[r2SCAN] Ga3Ca3SbSi2O14 [P321] (remark: signs depend on the cell's orientation): piezoelectric strain coefficient (d11) = -4.5 pC/N, piezoelectric strain coefficient (d14) = 33.6 pC/N